Calculated properties

ωB97M-V/SMD//B3LYP-D4 with no outer waters predicts that aqueous-phase [Sr(C4H4O6)(H2O)6] (dodecahedral, singlet, ligand bound by 2 carboxyl O, protonated at alcohol O ×2; ligand, in any protonation state: L-tartrate) has a ligand carboxyl O–Sr Wiberg bond order of 0.06, a lowest Sr–O(H2O) WBI of 0.04 and a highest Wiberg bond index (WBI) between Sr and a coordinated water molecule of 0.05.